Calculated properties

We ran PBEsol on HSE06 geometries on a missing O atom (VO) in sinoite (Si2N2O) (charge +1, spin 1/2, about Cs symmetry, nucleus: Si with 1 O at 1.62 Å and 3 N at 1.71 to 1.75 Å, 3.0 Å from the atom with the most spin, mean of 2 alike) (remark: this charge is never the stable one; the isotropic part lacks core polarization) and found that its isotropic HFCC of ²⁹Si is -8.16 MHz and its axial spin-dipolar term b of the ²⁹Si A-tensor (A∥ = a_iso + 2b) is -0.92 MHz.
When Ga at a substitutional site adjacent to Ga at a substitutional site (GaSi–GaSi) in Si-I (charge -1, spin 1/2, about D3d symmetry, nucleus: Si with 4 Si at 2.34 to 2.36 Å, 3.88 Å from the atom with the most spin, mean of 12 alike) is calculated with PBEsol on HSE06 geometries (remark: the isotropic part lacks core polarization), the isotropic HFCC of ²⁹Si is 0.74 MHz and the axial spin-dipolar term b of the ²⁹Si A-tensor (A∥ = a_iso + 2b) is 0.21 MHz.